At the HSE06 level, MnFe2PdCo2 (P4mm) shows an average volume per atom of 13.1 A^3/atom.
According to PET-OMAD-S (machine-learned potential), GaB5N3P3 (Cm, #8) has an average volume per atom of 9.5 A^3/atom.